When rhombohedral magnesium metagermanate (R32) ((11$\bar{2}$0) biaxial strain, ε = +1.6%) is calculated with PBEsol+D3(BJ), the effective mass of electrons is 0.30 m0.
We ran LDA on monoclinic WMoS$_{2}$Se$_{2}$ (Cm) ((100) biaxial strain, ε = +0.75%) (remark: doubtful) and found that its effective mass of electrons is 1.04 m0.